Relaxed structures from a DFT study of interstitial O near the interface of amorphous HfO2 on amorphous InGa3Zn2O8

They can include metastable forms and reference structures, such as a clean host or a free molecule. Learned potentials proposed many of the starting structures, and made any amorphous part.

A periodic cell (Ga30Hf40In10O161Zn20), relaxed in r2SCAN:
261
Lattice="11 0 0 0 11 0 0 0 25.96" pbc="T T T"
O 6.276 8.341 0.035
Ga 0.945 4.905 0.131
O 1.01 1.479 0.478
Ga 1.801 9.371 0.565
O 4.522 5.734 0.738
O 4.285 10.994 0.666
O 0.471 8.11 0.809
O 3.443 8.456 0.9
Zn 4.803 1.884 0.98
O 10.293 5.858 0.957
In 9.988 2.514 1.237
O 7.665 9.965 1.345
O 1.846 5.524 1.665
O 7.196 5.83 1.692
Zn 7.309 0.832 1.798
Zn 7.077 7.951 1.803
In 9.767 9.856 1.777
O 1.016 10.391 1.944
O 6.325 2.599 2.071
Zn 5.718 4.572 2.084
Ga 4.497 9.782 2.096
Ga 1.574 1.285 2.232
Ga 0.51 6.794 2.243
O 3.292 2.071 2.285
O 9.014 7.788 2.341
O 9.289 0.919 2.505
O 0.682 3.033 2.526
Ga 8.917 5.643 2.522
In 3.481 6.775 2.45
O 8.973 3.761 2.591
Zn 2.652 3.872 2.743
O 5.233 8.091 2.865
O 5.774 0.048 3.037
O 1.722 7.867 3.125
O 4.277 4.923 3.392
O 3.319 10.192 3.458
Zn 7.602 2.89 3.604
O 10.614 5.851 3.582
Ga 1.482 9.653 3.731
Zn 4.128 0.996 3.786
Ga 0.196 4.136 3.968
O 10.306 9.658 3.959
O 1.194 0.745 4.103
O 8.179 6.053 4.287
In 10.099 0.808 4.516
In 9.083 7.951 4.485
Ga 6.771 10.624 4.507
O 1.935 4.345 4.614
Ga 5.447 7.867 4.72
O 7.108 8.858 4.722
O 3.492 6.936 4.868
O 8.042 0.946 4.976
O 10.257 2.986 5.062
O 6.615 3.545 5.073
Ga 3.523 5.091 5.189
O 3.692 1.964 5.324
Ga 7.226 5.178 5.541
O 1.616 9.309 5.593
O 5.882 6.404 5.716
O 5.877 0.23 6
In 1.914 1.224 6.055
Ga 2.771 8.038 6.139
Zn 5.083 2.906 6.185
O 4.59 8.684 6.365
O 9.75 7.897 6.455
O 10.826 0.325 6.568
Zn 0.02 9.315 6.697
Ga 7.466 1.097 6.789
Ga 10.452 3.393 6.836
O 4.111 4.538 6.861
Ga 4.755 10.368 7.141
O 1.068 2.65 7.333
O 10.545 5.147 7.307
O 7.946 5.183 7.266
Zn 5.676 7.21 7.417
O 3.038 10.986 7.412
O 6.329 2.325 7.579
O 9.102 2.306 7.591
Ga 9.129 6.612 7.619
O 2.055 7.431 7.72
O 8.328 10.744 7.799
Ga 9.942 0.62 8.225
O 7.419 7.638 8.231
Zn 0.943 5.885 8.284
O 5.794 10.405 8.639
In 7.704 3.605 8.679
O 0.399 9.82 8.669
Ga 4.22 4.66 8.793
O 4.565 6.648 8.893
Ga 7.46 9.409 8.866
Ga 2.206 10.322 8.922
Zn 1.786 2.655 9.034
Zn 5.474 1.538 9.187
O 3.785 2.859 9.154
O 10.213 6.905 9.21
Ga 2.872 7.384 9.46
O 6.025 4.613 9.604
O 2.384 5.46 9.602
O 3.482 9.17 9.587
O 1.962 0.771 9.98
Ga 10.727 8.69 10.023
O 9.925 1.003 10.055
O 7.192 2.038 10.081
O 8.955 9.326 10.138
In 6.337 6.636 10.2
O 8.878 4.157 10.44
O 6.439 8.821 10.491
O 1.353 7.84 10.6
Ga 9.569 5.869 10.675
Ga 4.888 9.891 10.68
O 4.859 0.714 10.799
O 1.141 3.14 10.767
Ga 8.315 0.92 11.017
Zn 0.508 0.449 11.16
In 3.325 1.995 11.219
O 8.162 6.852 11.191
Ga 1.853 4.803 11.418
Zn 7.217 3.464 11.54
O 3.551 4.025 11.688
O 10.989 5.328 11.682
Ga 7.966 8.794 11.696
O 5.074 6.696 11.865
O 0.095 9.607 11.857
In 10.268 3.141 12.01
O 7.701 10.669 12.213
O 4.537 9.382 12.395
O 8.34 2.098 12.5
Ga 4.737 5.073 12.524
Ga 1.146 8.044 12.493
O 10.966 1.291 12.825
O 2.117 6.325 12.819
O 2.795 0.928 12.922
O 6.243 4.137 12.966
Zn 5.696 8.061 13.198
O 1.284 3.723 13.33
O 10.593 7.414 13.395
O 7.6 8.233 13.386
Zn 10.36 10.4 13.464
Zn 3.461 10.219 13.634
O 9.703 4.202 13.792
Hf 0.246 5.524 13.863
Hf 7.407 0.8 14.081
Hf 1.552 1.94 14.097
O 2.112 8.622 14.055
O 4.296 5.242 14.368
Zn 8.923 7.444 14.541
O 5.72 2.022 14.682
Hf 3.175 6.922 14.708
O 8.914 10.671 14.734
Hf 5.736 4.014 15.03
O 4.911 7.944 14.968
O 0.523 10.793 15.044
O 8.459 2.135 15.328
O 6.114 10.611 15.261
O 1.654 5.669 15.36
O 3.027 2.448 15.479
O 3.294 10.576 15.526
O 7.321 5.067 15.577
O 10.062 5.961 15.599
O 0.392 2.192 15.754
Hf 9.125 4.09 15.79
Hf 9.931 0.848 16.102
Hf 4.59 0.993 16.094
Hf 1.557 9.462 16.144
O 7.939 7.883 16.155
Hf 6.155 8.858 16.424
O 2.686 7.67 16.6
O 10.982 8.116 16.697
O 5.395 3.932 17.01
O 10.95 4.128 17.033
Hf 1.823 3.003 17.135
Hf 0.681 6.217 17.073
O 5.466 7.176 17.543
O 10.102 10.384 17.497
O 5.924 1.194 17.598
O 8.434 4.266 17.696
Hf 9.123 8.492 17.737
Hf 6.844 5.625 17.789
O 9.499 1.829 17.877
O 3.476 1.872 17.871
O 4.929 9.7 17.928
O 7.477 9.696 17.894
O 2.128 10.111 17.881
O 2.174 4.833 18.008
Hf 3.668 8.076 18.434
O 1.022 1.814 18.55
O 8.233 6.839 18.665
Hf 5.255 2.839 18.783
Hf 10.06 3.64 18.876
O 10.747 5.766 18.893
O 1.637 7.52 18.986
Hf 6.373 10.926 19.203
Hf 10.03 0.412 19.253
Hf 2.638 0.511 19.302
O 6.063 4.76 19.403
O 10.113 8.443 19.548
O 3.822 6.456 19.666
O 6.894 2.083 19.767
Hf 1.764 5.622 19.921
O 4.594 0.929 19.981
O 3.228 9.419 20.084
O 8.322 10.796 20.108
O 8.836 4.521 20.219
O 0.744 10.793 20.158
O 0.7 3.907 20.325
O 4.143 3.444 20.393
Hf 9.459 6.483 20.435
O 9.816 2.085 20.457
Hf 0.948 8.783 20.516
O 6.107 9.722 20.915
O 2.319 1.613 21.117
Hf 7.621 3.248 21.232
Hf 4.727 5.314 21.159
O 0.396 6.803 21.268
O 8.029 7.636 21.294
Hf 0.511 2.293 21.54
O 2.641 5.599 21.744
Hf 8.074 9.588 21.772
Hf 4.347 9.03 21.86
O 10.226 9.499 21.934
Hf 4.164 1.993 21.959
O 6.625 4.868 21.959
O 5.274 7.153 22.019
O 2.271 8.454 22.151
O 6.197 2.119 22.442
O 9.143 5.663 22.441
O 4.19 10.948 22.507
O 8.657 2.815 22.917
O 4.239 3.96 22.858
Hf 7.242 6.616 22.928
O 0.418 3.482 23.123
Hf 1.614 6.786 23.069
O 0.422 0.924 23.223
O 8.55 10.744 23.42
O 7.197 8.621 23.48
Hf 10.539 10.203 23.765
Hf 9.629 4.358 23.909
O 3.159 1.723 23.972
O 0.283 8.243 23.957
O 4.293 8.926 24.021
Hf 7.052 2.142 24.285
O 3.105 6.366 24.388
O 0.323 5.81 24.489
O 5.81 5.925 24.47
Hf 3.876 10.861 24.547
O 6.016 0.31 24.671
Hf 1.284 2.191 24.66
Hf 4.17 4.469 24.738
O 8.507 6.379 24.71
O 1.91 10.297 24.965
O 8.056 3.745 25.139
Hf 7.406 9.88 25.125
Hf 4.621 7.432 25.349
O 5.421 2.971 25.354
O 2.369 3.861 25.407
Hf 10.161 7.342 25.369
O 9.441 9.289 25.452
O 10.748 3.549 25.562
O 8.135 0.943 25.683
O 9.607 0.986 25.707
Zn 7.207 5.345 25.81

A periodic cell (Ga30Hf40In10O161Zn20, charge -1, net moment 1 μB), relaxed in r2SCAN:
261
Lattice="11 0 0 0 11 0 0 0 25.96" pbc="T T T"
O 6.293 8.341 0.061
O 2.202 1.418 0.421
Ga 1.824 9.348 0.54
O 4.438 5.824 0.63
O 4.72 0.004 0.667
Zn 4.102 1.939 0.686
Ga 0.838 4.382 0.668
O 0.457 8.131 0.825
O 3.507 8.529 0.861
In 9.002 2.6 1.034
O 10.433 5.721 0.971
In 9.926 10.275 1.343
O 7.715 9.992 1.379
Zn 6.706 0.736 1.51
O 1.944 5.509 1.801
O 7.144 5.666 1.836
Zn 7.135 7.97 1.769
O 1.118 10.48 1.887
Ga 4.501 9.761 2.064
Ga 1.677 1.37 2.202
O 6.944 2.582 2.173
Ga 0.648 6.829 2.225
O 0.878 3.161 2.28
O 8.968 7.657 2.254
O 9.597 1.068 2.41
In 3.614 6.732 2.407
O 3.48 2.132 2.52
Ga 8.934 5.725 2.566
O 9.286 3.884 2.749
Zn 6.032 4.252 2.727
Zn 2.766 3.889 2.888
O 5.293 8.105 2.863
O 1.883 7.933 3.033
O 5.816 0.041 3.097
O 3.375 10.207 3.445
O 4.369 4.924 3.493
O 10.715 5.995 3.6
Ga 1.528 9.667 3.661
Zn 8.078 2.743 3.849
Ga 0.119 4.143 3.78
Zn 4.207 0.946 3.884
O 10.437 9.66 3.855
O 1.312 0.854 4.067
In 10.243 0.744 4.422
O 8.304 6.098 4.369
In 9.25 7.982 4.393
Ga 6.939 10.644 4.459
O 1.875 4.275 4.664
Ga 5.567 7.936 4.701
O 7.248 8.879 4.666
O 6.651 3.664 4.866
O 3.462 6.916 4.899
O 8.191 0.979 4.955
O 10.286 2.974 4.994
Ga 3.435 5.109 5.234
O 3.824 1.896 5.45
Ga 7.264 5.246 5.542
O 1.666 9.359 5.548
O 5.923 6.467 5.704
O 6.036 0.217 5.968
In 1.971 1.258 6.053
Zn 5.186 3.002 6.128
Ga 2.811 8.088 6.111
O 4.648 8.739 6.301
O 9.811 7.935 6.423
O 10.904 0.345 6.538
Zn 0.09 9.334 6.682
Ga 7.565 1.103 6.793
Ga 10.519 3.42 6.761
O 4.157 4.562 6.857
Ga 4.822 10.431 7.077
O 1.11 2.677 7.322
O 7.971 5.202 7.261
O 10.573 5.165 7.279
Zn 5.686 7.26 7.404
O 3.089 10.978 7.402
O 6.413 2.371 7.509
O 9.169 2.326 7.555
Ga 9.161 6.65 7.57
O 2.087 7.494 7.71
O 8.412 10.754 7.788
Ga 10.026 0.639 8.207
Zn 0.964 5.934 8.25
O 7.449 7.672 8.194
O 5.845 10.453 8.593
In 7.763 3.62 8.666
O 0.436 9.856 8.664
Ga 4.248 4.674 8.785
Ga 7.494 9.435 8.841
O 4.589 6.672 8.878
Ga 2.258 10.338 8.917
Zn 1.811 2.683 9.031
Zn 5.504 1.567 9.139
O 3.821 2.871 9.142
O 10.236 6.927 9.181
Ga 2.894 7.405 9.453
O 6.054 4.625 9.584
O 2.403 5.481 9.579
O 3.514 9.186 9.615
O 1.991 0.793 9.966
O 9.958 1.022 10.04
O 7.223 2.042 10.038
Ga 10.751 8.716 10.009
O 8.976 9.343 10.124
In 6.352 6.65 10.185
O 8.894 4.172 10.431
O 6.456 8.841 10.457
Ga 9.589 5.886 10.644
O 1.368 7.853 10.589
Ga 4.92 9.917 10.695
O 4.889 0.739 10.766
O 1.149 3.161 10.753
Ga 8.34 0.928 10.997
Zn 0.54 0.464 11.154
In 3.354 2.01 11.216
O 8.18 6.869 11.156
Ga 1.855 4.823 11.409
Zn 7.216 3.463 11.524
O 3.556 4.047 11.667
O 10.993 5.346 11.67
Ga 7.978 8.806 11.677
O 0.106 9.618 11.843
O 5.092 6.712 11.855
In 10.274 3.148 12.007
O 7.711 10.677 12.19
O 4.598 9.432 12.417
O 8.342 2.105 12.476
Ga 4.743 5.09 12.516
Ga 1.144 8.047 12.486
O 10.968 1.294 12.81
O 2.114 6.326 12.81
O 2.79 0.933 12.902
O 6.222 4.113 12.949
Zn 5.711 8.067 13.214
O 1.274 3.726 13.322
O 10.595 7.426 13.394
O 7.616 8.231 13.361
Zn 10.355 10.414 13.451
Zn 3.469 10.227 13.641
O 9.69 4.205 13.779
Hf 0.227 5.529 13.861
O 2.122 8.626 14.034
Hf 7.388 0.789 14.079
Hf 1.552 1.945 14.097
O 4.279 5.244 14.353
Zn 8.916 7.459 14.556
O 5.7 2.004 14.675
Hf 3.157 6.918 14.712
O 8.905 10.671 14.721
Hf 5.699 3.995 15.032
O 4.89 7.941 14.96
O 0.501 10.786 15.04
O 8.439 2.127 15.316
O 6.111 10.603 15.272
O 1.622 5.671 15.36
O 3.012 2.457 15.476
O 3.279 10.586 15.523
O 7.279 5.053 15.557
O 10.026 5.963 15.586
O 0.369 2.186 15.736
Hf 9.091 4.093 15.787
Hf 9.909 0.843 16.108
Hf 4.577 0.994 16.115
O 7.896 7.889 16.148
Hf 1.531 9.448 16.133
Hf 6.109 8.851 16.456
O 2.653 7.662 16.593
O 10.946 8.113 16.686
O 5.357 3.883 17
O 10.906 4.118 17.026
Hf 1.784 2.994 17.141
Hf 0.643 6.213 17.088
O 5.41 7.156 17.538
O 10.034 10.375 17.501
O 5.903 1.176 17.622
O 8.387 4.253 17.678
Hf 9.075 8.477 17.746
Hf 6.785 5.603 17.797
O 9.447 1.819 17.883
O 3.439 1.859 17.869
O 4.875 9.686 17.937
O 7.424 9.665 17.931
O 2.085 10.101 17.854
O 2.125 4.826 18.015
O 0.968 1.8 18.52
Hf 3.6 8.066 18.452
O 8.165 6.816 18.665
Hf 5.218 2.818 18.817
Hf 10.009 3.619 18.885
O 10.675 5.742 18.881
O 1.564 7.498 18.979
Hf 9.973 0.403 19.265
Hf 2.603 0.485 19.299
Hf 6.329 10.907 19.255
O 5.983 4.756 19.387
O 10.04 8.395 19.542
O 3.759 6.469 19.703
O 6.852 2.074 19.818
Hf 1.692 5.607 19.935
O 4.557 0.912 19.968
O 3.171 9.414 20.067
O 0.69 10.762 20.124
O 8.285 10.773 20.144
O 8.755 4.479 20.205
O 0.629 3.893 20.335
O 4.094 3.441 20.414
Hf 9.381 6.43 20.439
O 9.77 2.062 20.496
Hf 0.848 8.763 20.558
O 6.07 9.684 20.938
O 2.273 1.627 21.033
Hf 4.648 5.303 21.2
Hf 7.57 3.225 21.312
O 0.303 6.748 21.268
O 7.994 7.586 21.328
Hf 0.474 2.249 21.57
O 2.556 5.551 21.751
Hf 4.287 8.989 21.841
Hf 8.093 9.543 21.81
O 10.196 9.407 21.924
Hf 4.058 2.009 21.99
O 6.545 4.843 21.957
O 5.231 7.127 22.045
O 2.197 8.386 22.126
O 4.075 10.922 22.444
O 6.079 2.143 22.462
O 9.026 5.529 22.468
O 4.148 3.987 22.915
Hf 7.209 6.556 22.969
O 0.501 0.757 23.054
O 8.488 2.789 23.064
Hf 1.501 6.716 23.093
O 0.275 3.307 23.221
O 7.196 8.579 23.51
O 8.583 10.697 23.471
Hf 10.587 10.143 23.848
O 3.046 1.689 23.868
Hf 9.607 4.322 24.001
O 0.28 8.185 24.034
O 4.312 8.938 23.963
O 5.986 0.252 24.413
Hf 6.872 2.132 24.354
O 0.139 5.715 24.354
O 3.056 6.404 24.351
O 5.787 5.903 24.465
Hf 3.872 10.878 24.464
Hf 1.059 1.864 24.769
Hf 3.941 4.511 24.803
O 8.458 6.281 24.797
O 1.995 10.161 24.89
Hf 7.398 9.895 25.09
Hf 4.632 7.444 25.285
O 5.246 2.959 25.415
O 8.006 3.705 25.362
O 2.176 3.841 25.432
Hf 10.169 7.204 25.419
O 10.695 0.448 25.53
O 9.342 9.148 25.457
O 10.616 3.2 25.724
O 7.865 1.045 25.884
Zn 7.02 5.34 25.918

A periodic cell (Ga30Hf40In10O161Zn20, charge -1, net moment 1 μB), relaxed in r2SCAN:
261
Lattice="11 0 0 0 11 0 0 0 25.96" pbc="T T T"
O 6.281 8.37 0.03
O 2.226 1.433 0.4
O 4.425 5.86 0.631
Ga 1.791 9.349 0.552
O 4.698 0.016 0.672
Zn 4.124 1.962 0.722
Ga 0.828 4.37 0.659
O 3.48 8.566 0.843
O 0.436 8.122 0.855
In 9.002 2.553 1.036
O 10.421 5.704 0.965
O 7.698 9.996 1.383
Zn 6.684 0.729 1.487
In 9.83 10.013 1.608
O 1.936 5.492 1.795
O 7.151 5.657 1.835
Zn 7.112 8.016 1.778
O 1.102 10.47 1.893
Ga 4.497 9.771 2.079
Ga 1.647 1.35 2.175
O 6.954 2.567 2.158
Ga 0.643 6.803 2.239
O 0.872 3.145 2.264
O 8.985 7.675 2.257
O 9.648 1.01 2.383
In 3.603 6.723 2.414
O 3.453 2.107 2.534
Ga 8.933 5.712 2.546
O 9.295 3.861 2.745
Zn 6.037 4.245 2.708
Zn 2.755 3.87 2.89
O 5.27 8.096 2.861
O 1.876 7.919 3.033
O 5.774 0.016 3.114
O 4.364 4.906 3.484
O 3.363 10.187 3.465
O 10.707 5.973 3.604
Ga 1.544 9.662 3.662
Zn 8.056 2.735 3.835
Ga 0.104 4.121 3.769
O 10.388 9.638 3.822
Zn 4.194 0.933 3.9
O 1.302 0.829 4.069
In 10.234 0.755 4.417
O 8.293 6.067 4.356
In 9.227 7.941 4.412
Ga 6.92 10.633 4.447
O 1.866 4.25 4.662
Ga 5.554 7.93 4.697
O 7.238 8.865 4.661
O 8.178 0.967 4.944
O 6.639 3.647 4.871
O 3.448 6.895 4.899
O 10.286 2.96 4.999
Ga 3.425 5.087 5.229
O 3.815 1.879 5.47
Ga 7.25 5.231 5.538
O 1.626 9.32 5.539
O 5.92 6.463 5.7
O 6.036 0.197 5.975
In 1.955 1.252 6.052
Zn 5.178 2.991 6.131
Ga 2.795 8.071 6.106
O 4.63 8.727 6.295
O 9.796 7.924 6.432
O 10.885 0.328 6.532
Zn 0.076 9.321 6.702
Ga 7.556 1.091 6.784
Ga 10.511 3.414 6.762
O 4.152 4.554 6.856
Ga 4.809 10.42 7.072
O 1.093 2.657 7.331
O 7.961 5.194 7.258
O 10.564 5.157 7.286
Zn 5.674 7.252 7.4
O 3.069 10.951 7.39
O 6.408 2.358 7.511
O 9.16 2.319 7.551
Ga 9.148 6.638 7.58
O 2.076 7.488 7.713
O 8.401 10.748 7.794
Ga 10.016 0.636 8.204
O 7.437 7.662 8.2
Zn 0.955 5.928 8.256
O 5.827 10.438 8.594
In 7.757 3.611 8.664
O 0.428 9.851 8.668
Ga 4.245 4.667 8.784
Ga 7.484 9.429 8.843
O 4.582 6.664 8.877
Ga 2.252 10.328 8.919
Zn 1.81 2.675 9.032
Zn 5.502 1.554 9.137
O 3.817 2.864 9.141
O 10.227 6.922 9.184
Ga 2.887 7.397 9.454
O 6.051 4.62 9.584
O 2.396 5.474 9.58
O 3.506 9.177 9.621
O 1.992 0.786 9.966
O 9.955 1.019 10.038
O 7.219 2.035 10.039
Ga 10.744 8.711 10.014
O 8.971 9.338 10.126
In 6.349 6.647 10.181
O 8.891 4.168 10.428
O 6.453 8.839 10.462
Ga 9.583 5.881 10.648
O 1.359 7.847 10.589
Ga 4.914 9.911 10.694
O 4.888 0.734 10.767
O 1.148 3.154 10.754
Ga 8.339 0.924 10.997
Zn 0.538 0.465 11.151
In 3.355 2.006 11.214
O 8.175 6.863 11.161
Ga 1.853 4.816 11.41
Zn 7.212 3.46 11.518
O 3.557 4.044 11.665
O 10.991 5.341 11.669
Ga 7.975 8.802 11.681
O 0.107 9.62 11.844
O 5.09 6.712 11.853
In 10.271 3.147 12.005
O 7.713 10.675 12.194
O 4.595 9.429 12.418
O 8.34 2.104 12.475
Ga 4.741 5.09 12.513
Ga 1.145 8.048 12.486
O 10.969 1.296 12.809
O 2.115 6.328 12.809
O 2.793 0.934 12.904
O 6.223 4.116 12.944
Zn 5.71 8.065 13.213
O 1.279 3.728 13.318
O 10.594 7.425 13.39
O 7.615 8.23 13.366
Zn 10.359 10.415 13.453
Zn 3.472 10.229 13.643
O 9.694 4.205 13.779
Hf 0.231 5.53 13.858
O 2.121 8.628 14.036
Hf 7.393 0.792 14.079
Hf 1.552 1.947 14.095
O 4.284 5.247 14.352
Zn 8.914 7.453 14.557
O 5.704 2.009 14.675
Hf 3.161 6.921 14.71
O 8.91 10.674 14.722
Hf 5.71 4.002 15.026
O 4.894 7.946 14.962
O 0.511 10.795 15.041
O 8.442 2.13 15.315
O 6.114 10.608 15.271
O 1.626 5.675 15.356
O 3.011 2.456 15.476
O 7.291 5.059 15.548
O 3.286 10.587 15.527
O 10.031 5.965 15.584
O 0.367 2.198 15.73
Hf 9.099 4.093 15.785
Hf 9.915 0.848 16.106
Hf 4.583 0.999 16.115
Hf 1.536 9.452 16.135
O 7.899 7.887 16.154
Hf 6.116 8.86 16.455
O 2.658 7.667 16.591
O 10.951 8.118 16.682
O 5.367 3.896 16.995
O 10.913 4.123 17.028
Hf 1.789 2.999 17.138
Hf 0.648 6.218 17.084
O 5.413 7.168 17.537
O 10.05 10.38 17.498
O 5.912 1.184 17.619
O 8.39 4.264 17.676
Hf 9.083 8.484 17.746
Hf 6.793 5.619 17.792
O 9.455 1.826 17.878
O 3.451 1.87 17.87
O 4.888 9.697 17.941
O 7.436 9.678 17.928
O 2.103 10.091 17.861
O 2.136 4.834 18.006
Hf 3.608 8.08 18.449
O 0.982 1.788 18.509
O 8.168 6.829 18.67
Hf 5.233 2.831 18.807
Hf 10.007 3.631 18.881
O 10.676 5.756 18.874
O 1.574 7.505 18.973
Hf 9.983 0.409 19.261
Hf 2.613 0.493 19.297
Hf 6.343 10.918 19.258
O 5.996 4.772 19.383
O 10.049 8.406 19.54
O 3.771 6.485 19.702
O 6.866 2.089 19.809
Hf 1.702 5.614 19.924
O 4.571 0.923 19.971
O 3.182 9.423 20.078
O 0.7 10.769 20.125
O 8.297 10.781 20.149
O 8.766 4.494 20.21
O 0.643 3.898 20.305
O 4.116 3.455 20.41
Hf 9.386 6.444 20.442
O 9.781 2.072 20.481
Hf 0.86 8.766 20.548
O 6.076 9.703 20.948
O 2.292 1.636 21.03
Hf 4.659 5.321 21.197
Hf 7.571 3.242 21.311
O 0.313 6.747 21.258
O 8.003 7.607 21.336
Hf 0.487 2.262 21.547
O 2.565 5.545 21.738
Hf 8.088 9.559 21.826
Hf 4.278 9.008 21.852
O 10.225 9.401 21.924
Hf 4.094 2.02 21.972
O 6.555 4.87 21.957
O 5.222 7.152 22.069
O 2.194 8.384 22.123
O 6.105 2.142 22.454
O 9.033 5.554 22.476
O 4.096 10.939 22.464
O 4.17 3.994 22.912
O 0.496 0.796 23.046
O 8.509 2.806 23.049
Hf 7.213 6.587 22.982
Hf 1.511 6.698 23.086
O 0.311 3.35 23.186
O 7.192 8.614 23.516
O 8.636 10.692 23.477
Hf 10.636 10.115 23.811
O 3.079 1.71 23.858
Hf 9.614 4.33 23.994
O 0.298 8.161 24.029
O 4.197 8.969 23.993
O 3.068 6.403 24.332
O 5.974 0.262 24.431
Hf 6.899 2.157 24.364
O 0.149 5.71 24.37
O 5.788 5.91 24.472
Hf 3.906 10.905 24.49
Hf 1.153 1.947 24.709
Hf 3.967 4.529 24.793
O 8.458 6.318 24.797
O 1.83 10.232 24.896
Hf 7.453 9.937 25.134
Hf 4.636 7.465 25.294
O 5.253 2.975 25.434
O 8.022 3.732 25.352
O 2.178 3.86 25.406
Hf 10.173 7.206 25.419
O 9.406 9.184 25.472
O 10.835 0.461 25.551
O 10.623 3.163 25.699
O 7.935 1.066 25.782
Zn 7.036 5.358 25.92
